{"formula": "a-InGaZnO₄ at a low density of 5.24 g/cm³", "case": "In atom (bonded to 5 O at 2.05 to 2.20 Å), defect-free, melt-quenched sample 4", "xc": "r2SCAN", "remark": "such values missed their lab check, which had only other elements; a learned potential made the glass", "quadrupole coupling C_Q of ¹¹⁵In [MHz]": -155, "field-gradient asymmetry η": 0.82}
{"formula": "amorphous phase of In-Ga-Zn-O with 1:3:2 cation stoichiometry", "case": "In atom (bonded to 5 O at 2.08 to 2.20 Å), defect-free, melt-quenched sample 7", "xc": "r2SCAN with semicore states", "remark": "such values missed their lab check, which had only other elements; a learned potential made the glass", "quadrupole coupling C_Q of ¹¹⁵In [MHz]": 228}
{"formula": "amorphous phase of In-Ga-Zn-O with 5:1:6 cation stoichiometry", "case": "In atom (with a share of the trapped electrons; neighbours O at 2.18, 2.25 and 2.27 Å; nearest metal Zn at 2.56 Å; 3.16 Å from the defect) at an O vacancy holding one H (charge -1; as H on metal; the missing O was bonded to 2 In and 2 Zn; nearest metals Zn at 1.9 Å, In at 2.1 Å, In at 2.1 Å, Zn at 2.5 Å and In at 3.2 Å)", "xc": "r2SCAN", "remark": "such values missed their lab check, which had only other elements; a learned potential made the glass; it may ionize in a larger cell; metals trap two of the electrons, and in HSE06 such forms are almost never as stable as charge +1", "quadrupole coupling C_Q of ¹¹⁵In [MHz]": -336, "field-gradient asymmetry η": 0.80}
{"formula": "amorphous phase of In-Ga-Zn-O with 4:1:1 cation stoichiometry", "case": "In atom (bonded to 6 O at 2.09 to 2.48 Å), defect-free, melt-quenched sample 3", "xc": "r2SCAN with semicore states", "remark": "such values missed their lab check, which had only other elements; a learned potential made the glass", "quadrupole coupling C_Q of ¹¹⁵In [MHz]": 300}
{"formula": "amorphous indium zinc oxide with an atomic In:Zn ratio of 2:1", "case": "In atom (bonded to 5 O; to 6 O without the defect; 2.24 Å from the defect) at an O vacancy holding one H (charge -1; as H on metal; the missing O was bonded to 3 In and 1 Zn; nearest metals Zn at 1.8 Å, In at 1.8 Å, In at 2.2 Å, Zn at 2.9 Å and In at 3.2 Å)", "xc": "HSE06 on r2SCAN geometries", "remark": "such values missed their lab check, which had only other elements; a learned potential made the glass; it may ionize in a larger cell; metals trap two of the electrons, and in HSE06 such forms are almost never as stable as charge +1", "quadrupole coupling C_Q of ¹¹⁵In [MHz]": 271}
{"formula": "amorphous In-Ga-Zn oxide (In:Ga:Zn = 1:1:4)", "case": "In atom (bonded to 5 O; to 6 O without the defect; 2.39 Å from the defect) at an O vacancy holding one H (charge +1; as H on metal; the missing O was bonded to 1 In and 3 Zn; nearest metals Zn at 1.9 Å, Zn at 1.9 Å, Zn at 1.9 Å, In at 2.4 Å and Zn at 3.4 Å)", "xc": "r2SCAN", "remark": "such values missed their lab check, which had only other elements; a learned potential made the glass", "quadrupole coupling C_Q of ¹¹⁵In [MHz]": -395, "field-gradient asymmetry η": 0.57}
{"formula": "amorphous indium gallium oxide with an atomic In:Ga ratio of 1:5", "case": "In atom (bonded to 6 O at 2.05 to 2.36 Å), defect-free, melt-quenched sample 1", "xc": "r2SCAN with semicore states", "remark": "such values missed their lab check, which had only other elements; a learned potential made the glass", "quadrupole coupling C_Q of ¹¹⁵In [MHz]": 301}
{"formula": "amorphous phase of In-Ga-Zn-O with 10:1:1 cation stoichiometry", "case": "In atom (bonded to 6 O; 2.57 Å from the defect) at interstitial H (charge +1; as a hydroxyl; nearest metals In at 2.5 Å, In at 2.6 Å, In at 2.8 Å, In at 2.9 Å and In at 2.9 Å)", "xc": "r2SCAN", "remark": "such values missed their lab check, which had only other elements; a learned potential made the glass; the structure isn't a minimum in HSE06; includes a lasting rearrangement of the glass", "quadrupole coupling C_Q of ¹¹⁵In [MHz]": 158, "field-gradient asymmetry η": 0.53}
{"formula": "amorphous phase of In-Ga-Zn-O with 5:1:3 cation stoichiometry", "case": "In atom (bonded to 6 O at 2.11 to 2.35 Å) (the highest in coupling of 3 such), defect-free, melt-quenched sample 1", "xc": "r2SCAN with semicore states", "remark": "such values missed their lab check, which had only other elements; a learned potential made the glass", "quadrupole coupling C_Q of ¹¹⁵In [MHz]": 230}
{"formula": "amorphous phase of In-Ga-Zn-O with 3:1:2 cation stoichiometry", "case": "In atom (neighbours O at 2.03, 2.24, 2.25 and 2.28 Å; H at 1.74 Å; nearest metal Zn at 2.99 Å; 1.74 Å from the defect) at interstitial H (charge -1; as H on metal; nearest metals In at 1.7 Å, Zn at 2.4 Å, Zn at 2.4 Å, Zn at 2.5 Å and In at 2.8 Å)", "xc": "r2SCAN", "remark": "such values missed their lab check, which had only other elements; a learned potential made the glass; usually not the lowest form at this charge", "quadrupole coupling C_Q of ¹¹⁵In [MHz]": -418, "field-gradient asymmetry η": 0.36}
{"formula": "amorphous In2O3", "case": "In atom (bonded to 5 O at 2.06 to 2.47 Å), defect-free, quenched sample 3", "xc": "r2SCAN", "remark": "such values missed their lab check, which had only other elements; a learned potential made the glass; the sign means little, as η is near 1", "quadrupole coupling C_Q of ¹¹⁵In [MHz]": -223, "field-gradient asymmetry η": 0.94}
{"formula": "amorphous phase of In-Ga-Zn-O with 2:2:1 cation stoichiometry", "case": "In atom (bonded to 5 O at 2.06 to 2.24 Å), defect-free, melt-quenched sample 2", "xc": "r2SCAN with semicore states", "remark": "such values missed their lab check, which had only other elements; a learned potential made the glass", "quadrupole coupling C_Q of ¹¹⁵In [MHz]": 267}
{"formula": "amorphous indium gallium oxide with an atomic In:Ga ratio of 2:1", "case": "In atom (bonded to 5 O; 3.15 Å from the defect) at an O vacancy holding two H (charge +2; as one H on metal and a hydroxyl; the missing O was bonded to 3 In and 1 Ga; nearest metals In at 2.1 Å, Ga at 2.1 Å, In at 2.4 Å, In at 2.6 Å and In at 3.3 Å)", "xc": "HSE06 on r2SCAN geometries", "remark": "such values missed their lab check, which had only other elements; a learned potential made the glass", "quadrupole coupling C_Q of ¹¹⁵In [MHz]": 245}
{"formula": "amorphous phase of In-Ga-Zn-O with 2:1:1 cation stoichiometry", "case": "In atom (bonded to 5 O; to 6 O without the defect; 3.28 Å from the defect) at interstitial H (charge -1; as H on metal; nearest metals Ga at 1.5 Å, In at 2.3 Å, In at 2.9 Å, In at 3.1 Å and In at 3.3 Å)", "xc": "LAK on r2SCAN geometries", "remark": "such values missed their lab check, which had only other elements; a learned potential made the glass; usually not the lowest form at this charge; includes a lasting rearrangement of the glass", "quadrupole coupling C_Q of ¹¹⁵In [MHz]": -197}
{"formula": "amorphous phase of In-Ga-Zn-O with 4:2:3 cation stoichiometry", "case": "In atom (bonded to 5 O; to 6 O without the defect; 2.44 Å from the defect) at interstitial H (charge +1; as a hydroxyl; nearest metals Zn at 2.3 Å, In at 2.4 Å, Ga at 2.5 Å, Zn at 2.7 Å and In at 3.0 Å)", "xc": "HSE06 on r2SCAN geometries", "remark": "such values missed their lab check, which had only other elements; a learned potential made the glass; includes a lasting rearrangement of the glass", "quadrupole coupling C_Q of ¹¹⁵In [MHz]": -273}
{"formula": "amorphous indium gallium oxide with an atomic In:Ga ratio of 1:1", "case": "In atom (bonded to 6 O; 3.45 Å from the defect) at interstitial H (charge +1; as a hydroxyl; nearest metals In at 2.6 Å, Ga at 2.8 Å, In at 2.8 Å, Ga at 3.0 Å and Ga at 3.0 Å)", "xc": "r2SCAN", "remark": "such values missed their lab check, which had only other elements; a learned potential made the glass", "quadrupole coupling C_Q of ¹¹⁵In [MHz]": -259, "field-gradient asymmetry η": 0.53}
{"formula": "amorphous indium zinc oxide with an atomic In:Zn ratio of 1:1", "case": "In atom (bonded to 5 O at 2.04 to 2.23 Å), defect-free, melt-quenched sample 1", "xc": "HSE06 on r2SCAN geometries", "remark": "such values missed their lab check, which had only other elements; a learned potential made the glass", "quadrupole coupling C_Q of ¹¹⁵In [MHz]": -227}
{"formula": "amorphous phase of In-Ga-Zn-O with 3:1:1 cation stoichiometry", "case": "In atom (bonded to 5 O at 2.06 to 2.18 Å), defect-free, melt-quenched sample 1", "xc": "r2SCAN", "remark": "such values missed their lab check, which had only other elements; a learned potential made the glass", "quadrupole coupling C_Q of ¹¹⁵In [MHz]": -211, "field-gradient asymmetry η": 0.62}
{"formula": "amorphous indium gallium oxide with an atomic In:Ga ratio of 1:2", "case": "In atom (bonded to 5 O; 3.56 Å from the defect) at an O vacancy holding two H (charge 0; as two H on metals; the missing O was bonded to 4 Ga; nearest metals Ga at 1.6 Å, Ga at 2.1 Å, Ga at 2.3 Å, Ga at 2.3 Å and Ga at 3.2 Å)", "xc": "r2SCAN", "remark": "such values missed their lab check, which had only other elements; a learned potential made the glass", "quadrupole coupling C_Q of ¹¹⁵In [MHz]": -265, "field-gradient asymmetry η": 0.52}
{"formula": "amorphous indium zinc oxide with an atomic In:Zn ratio of 1:5", "case": "In atom (bonded to 5 O at 2.09 to 2.26 Å), defect-free, melt-quenched sample 2", "xc": "HSE06 on r2SCAN geometries", "remark": "such values missed their lab check, which had only other elements; a learned potential made the glass; the sign means little, as η is near 1", "quadrupole coupling C_Q of ¹¹⁵In [MHz]": 183}
{"formula": "amorphous indium zinc oxide with an atomic In:Zn ratio of 1:3", "case": "In atom (bonded to 5 O; 3.69 Å from the defect) (the higher in coupling of 2 such) at an O vacancy holding one H (charge -1; as H on metal; the missing O was bonded to 1 In and 3 Zn; nearest metals Zn at 1.5 Å, Zn at 1.7 Å, Zn at 1.8 Å, Zn at 2.6 Å and Zn at 2.9 Å)", "xc": "LAK on r2SCAN geometries", "remark": "such values missed their lab check, which had only other elements; a learned potential made the glass; metals trap two of the electrons, and in HSE06 such forms are almost never as stable as charge +1", "quadrupole coupling C_Q of ¹¹⁵In [MHz]": 273}
{"formula": "amorphous phase of In-Ga-Zn-O with 3:2:1 cation stoichiometry", "case": "In atom (bonded to 6 O; 2.74 Å from the defect) at interstitial H (charge -1; as a hydroxyl; nearest metals In at 2.6 Å, In at 2.7 Å, In at 2.9 Å, In at 2.9 Å and Ga at 3.2 Å)", "xc": "r2SCAN", "remark": "such values missed their lab check, which had only other elements; a learned potential made the glass; it may ionize in a larger cell; metals trap two of the electrons, and in HSE06 such forms are almost never as stable as charge +1; the sign means little, as η is near 1", "quadrupole coupling C_Q of ¹¹⁵In [MHz]": 82, "field-gradient asymmetry η": 0.93}
{"formula": "amorphous phase of In-Ga-Zn-O with 1:3:6 cation stoichiometry", "case": "In atom (bonded to 5 O; 2.89 Å from the defect) at interstitial H (charge +1; as a hydroxyl; nearest metals Ga at 2.4 Å, Zn at 2.4 Å, Ga at 2.6 Å, In at 2.9 Å and Ga at 3.1 Å)", "xc": "HSE06 on r2SCAN geometries", "remark": "such values missed their lab check, which had only other elements; a learned potential made the glass", "quadrupole coupling C_Q of ¹¹⁵In [MHz]": 182}
{"formula": "amorphous In-Ga-Zn oxide (In:Ga:Zn = 2:1:3)", "case": "In atom (bonded to 6 O; to 5 O without the defect; 3.40 Å from the defect) at an O vacancy holding two H (charge 0; as two H on metals; the missing O was bonded to 1 In, 1 Ga and 2 Zn; nearest metals Ga at 1.9 Å, Zn at 2.1 Å, Zn at 2.1 Å, In at 2.4 Å and Zn at 3.3 Å)", "xc": "HSE06 on r2SCAN geometries", "remark": "such values missed their lab check, which had only other elements; a learned potential made the glass", "quadrupole coupling C_Q of ¹¹⁵In [MHz]": 416}